Simulation summary

compound & case & method & remark & result \\
\hline
COOH on the (111) surface of rhodium precovered with 3.0 CH$_{2}$CHCH$_{2}$ species per nm² & slab area 1.01 × 10⁻¹⁴ cm² per cell & rev-vdW-DF2 & - & net Bader charge of the adsorbate -0.34 e; Δφ on adsorption 0.31 eV; upper end of the adsorbate's harmonic vibrational spectrum 3512 cm⁻¹ \\
tricarbonyl(2,3-dimethylbutadiene)ruthenium adsorbed on amorphous SiO2 with 2.1 OSiMe3 and 2.1 OH per nm² & molecular adsorbate, areal density 0.69 nm⁻² & r2SCAN+rVV10 & one small patch, and a learned potential made the glass; the surface is metastable, as it has a lower form & net Bader charge of the adsorbate -0.01 e; ΔE$_{vac}$ on adsorption -0.13 eV \\
Ti(CH3CH(CH3)O)3(CH3C(CH3)O) adsorbed on Si-terminated C54-TiSi2(111) & - & rev-vdW-DF2 & - & net Bader charge of the adsorbate -1.37 e; ΔΦ (after minus before adsorption) at one adsorbate per 1.82 nm² -0.80 eV; upper end of the adsorbate's harmonic vibrational spectrum 3049 cm⁻¹ \\
HCO adsorbed on a (0001) ruthenium surface already carrying 1.9 ethylcyclopentadienyl ligands per square nanometer & slab area 1.59 × 10⁻¹⁴ cm² per cell & rev-vdW-DF2 & an adsorbed state may be short-lived & net Bader charge of the adsorbate -0.52 e; Δφ on adsorption -0.02 eV; upper end of the adsorbate's harmonic vibrational spectrum 2765 cm⁻¹ \\